Calculated properties

We ran DFT (PBEsol) on orthorhombic Hf₃Pd₄Si₄ (hafnium palladium silicide) [Immm] and found that its volume is 16 Å3/atom.
When MnRuRhGe [F-43m] (-2% biaxial strain in the (001) plane) is calculated with MACE-MPA-0 (machine-learned potential), the volume is 14 Å3/atom.
We ran DFT-LDA on trigonal TlGeP [P3m1] and found that its volume is 25 Å3/atom.
We ran vdW-DF-cx on orthorhombic Mo-Ru compound MoRu₅ [Cmmm] (external pressure of 3 GPa) and found that its volume is 14 Å3/atom.